First-principles data

The reaction O-H* + MoO2Cl2 → O-MoO2Cl* + HCl at a full inhibitor layer of butyl(dimethylamino)dimethylsilane (bound by SiMe2(nBu)(NMe2) + H* → SiC6H15* + C2H7N; 2.1 per nm²), less one molecule per cell, on a-SiO2 slab with 4.1 surface OH per nm² (1.45 nm² of surface per supercell) was studied in r²SCAN+rVV10 (remark: not checked against measurements; one patch of a glass that a learned potential made; the slab has a lower form), where its E_TS relative to the separated reactants equals 0.04 eV, its ΔE‡ (from the adsorbed state) equals 0.73 eV, its reaction energy from the separated reactants to the adsorbed products equals -0.42 eV and its reaction energy from the separated reactants to the separated products equals 0.01 eV.

calcium- and tin-codoped wurtzite AlN, with 12.5% and 12.5% of cation sites occupied, respectively (σ = 0, single SQS configuration, Al36Ca6Sn6N48) was studied in DFT (PBEsol) (remark: not checked against measurements), where its lattice parameter a equals 3.243 angstrom and its unit-cell parameter c equals 5.153 angstrom.

Zn on the Ga site in 3C-GaP (-1 charge state, 1 × 10²⁰ defects per cm³, excluding phonon scattering by free carriers) was studied in HSE06 (partly with r²SCAN force constants) + T-matrix and Boltzmann transport (remark: the same calculation in r2SCAN missed its lab check on dopants that give free carriers; the defect's scattering is probably a little low), where its average inverse phonon lifetime due to defects at 0.5 THz equals 0.0013 ns⁻¹, its average inverse phonon lifetime due to defects at 1 THz equals 0.022 ns⁻¹, its average inverse phonon lifetime due to defects at 1.5 THz equals 0.13 ns⁻¹, its average inverse phonon lifetime due to defects at 2 THz equals 0.68 ns⁻¹ and its average inverse phonon lifetime due to defects at 3 THz equals 13 ns⁻¹.

the gas-phase dissociative electron attachment e⁻ + MoCl4(NEt2) → MoCl4⁻ + NEt2 was studied in ωB97M-V//ωB97X-D3(BJ) (remark: not checked against measurements), where its thermochemical onset at 0 K equals -1.17 eV.

The 90° Shockley partial dislocation in C (Fd-3m) (Burgers vector 1/6⟨112⟩, line along ⟨110⟩, glide plane (111), core structure: glide set, with the single-period reconstruction, dipole array with cores 12 Å apart) was studied in r2SCAN meta-GGA (remark: not checked against measurements), where its length of the most compressed or shortest C-C bond at the core equals 1.47 angstrom and its max. C-C bond length (dislocation core) equals 1.67 angstrom.

A Ga atom (bonded to 4 O; to 5 O without the defect; 2.13 Å from the defect) at an O vacancy (charge 0; the missing O was bonded to 2 In and 2 Ga; nearest metals In at 2.1 Å, In at 2.1 Å, Ga at 2.1 Å, Ga at 2.4 Å and In at 3.5 Å) in amorphous phase of In-Ga-Zn-O with 3:2:1 cation stoichiometry was studied in r2SCAN meta-GGA (remark: not checked against measurements; a learned potential made the glass; with the core hole its sign may differ), where its initial-state Ga 1s core-level binding energy shift relative to the Ga average in the defect-free film equals 0.02 eV and its change in the atom's initial-state Ga 1s binding energy on introducing the defect equals 0.11 eV.

An O atom (neighbours Zn at 1.94 Å (which has 4 O), Zn at 1.95 Å (4 O), In at 2.11 Å (5 O), Zn at 2.33 Å (5 O)) in am-InGaZnO4 (quenched sample no. 1, free of defects, convolved with a 1 eV broadening function, energies calibrated on the observed peak of ZnO) was studied in r²SCAN with a full core hole (remark: not checked against measurements; a learned potential made the glass), where its O K-edge XANES peak height (absolute cross section, peak 1 of 2) equals 1.11 Mb and its cross section at the 2nd of 2 maxima in the O K-edge NEXAFS equals 0.46 Mb.

Within ωB97M-V without VV10//ωB97X-D3(BJ), gaseous MoMe(CO)3 (name: tricarbonyl(methyl)molybdenum) (remark: not checked against measurements) is found to have an orientationally averaged static electronic polarizability of 16.8 Å^3.

an isolated pair of neutral Mg and Cr atoms (lowest electronic state found, relative to the separate atoms) was studied in scalar-relativistic CCSD(T) (remark: not checked against measurements), where its pair interaction energy at an interatomic distance of 0.15 Å equals 9997.2 eV, its pair interaction energy at an interatomic distance of 0.2 Å equals 5701.1 eV, its pair interaction energy at an interatomic distance of 0.25 Å equals 3589.1 eV, its pair interaction energy at an interatomic distance of 0.3 Å equals 2443.5 eV, its pair interaction energy at an interatomic distance of 0.35 Å equals 1685.4 eV and its pair interaction energy at an interatomic distance of 0.4 Å equals 1168.0 eV.

Within HSE06 hybrid DFT, Mn on Si's site in 4H-SiC (P63mc) (4H polytype, quasi-cubic (k) Si site, charge +1, 2 unpaired electrons) (remark: from a small supercell, whose images affect the defect strongly) is found to have a manganese–carbon distance for the 4 closest carbon neighbors of 1.91 angstrom and a force constant k of the Mn–C stretch (4 nearest C atoms) of 9.2 eV/Å².

Si vacancy in HfSi (Pnma) was studied in r2SCAN meta-GGA (remark: not checked against measurements), where its migration volume along b equals 1.1 Å^3, its Vineyard attempt frequency along b equals 5.9 THz and its modulus of the imaginary phonon frequency at the saddle-point configuration, jump along [010] equals 5.1 THz.

Within r²SCAN-D4/SMD//B3LYP-D4, the aqueous cleavage of the Si-O bond of Si(OH)-O at a bridgehead of the cage Si(OSiH2O)3SiH (a cluster model of SiO2) by acid hydrolysis with H3O⁺ (1 M etchant, 3 more waters treated explicitly, associative channel) (remark: this method missed its lab check; the change with temperature is unreliable; probably too high, as the hydronium must stay beside the bond) is found to have a log10 k (Eyring, per bond, k in s⁻¹, 80 °C, 1 M etchant) of -2.0 and a log10 k (Eyring, per bond, k in s⁻¹, 160 °C, 1 M etchant) of -1.3.

The reaction MoCl5 → MoCl4* + Cl* at a full inhibitor layer of 1,3-diisopropylimidazol-2-ylidene (bound by IiPr → C9H15N2* + ½ H2; 1.3 per nm²), less one molecule per cell, on pristine W(110) (1.48 nm² of surface per supercell) was studied in r²SCAN+rVV10 (remark: not checked against measurements), where its reaction energy from the separated reactants to the adsorbed products equals -6.99 eV.

the reaction Mo((CH3)3CN)2(N(CH3)2)2* → Mo(CH3C(CH2)(CH3)N)((CH3)3CN)(N(CH3)2)2* + H* on Mo(110) precovered with 1.1 (CH3)3CN per nm² (slab area 1.75 × 10⁻¹⁴ cm² per cell) was studied in harmonic transition-state theory on RPBE//rev-vdW-DF2 (remark: may be too fast, as any rise to the separated fragments isn't counted), where its log10 of the reactive uptake coefficient at 300 °C, excluding site blocking by the layer equals -23.9.

Bis(ethylcyclopentadienyl)ruthenium adsorbed on a full inhibitor layer of acetylacetone (enol) (bound by Hacac + OH* → C5H7O2* + H2O; 2.0 per nm²), less one molecule per cell, on a-TiO2 slab with 4.1 surface OH per nm² (1.46 nm² of surface per supercell) was studied in HSE06-D3(BJ)//r²SCAN+rVV10 (remark: not checked against measurements; one patch of a glass that a learned potential made), where its adsorption energy of the intact molecule, negative when bound equals -1.16 eV.

Within HSE06 hybrid DFT, As on the In site in cubic In2O3 (energetically preferred configuration in each charge state) (remark: not checked against measurements) is found to have a P_min (q = +2, E_F at VBM), lowest principal value of the elastic dipole tensor P_ij (P > 0 for expansion) of -11.9 eV, an intermediate principal value of the elastic dipole tensor (positive = expansive) for charge state +2, Fermi level at the VBM of -11.9 eV and a maximum eigenvalue of the elastic dipole tensor P_ij for q = +2 and E_F = E_VBM (positive = expansive) of -4.7 eV.